When LaRh₃Ga₂ in #191 is calculated with r²SCAN, the net spin moment is 0.00 μB/atom.

When Li₂SmScFe₂H₁₂ in #122 is calculated with r²SCAN (remark: 4f moments left out), the net spin moment is 0.00 μB/atom.

We ran r²SCAN on TaIrAl in #63 and found that its net spin moment is 0.00 μB/atom.

When triclinic IrTe₂ in #2 is calculated with r²SCAN+rVV10, the net spin moment is 0.00 μB/atom.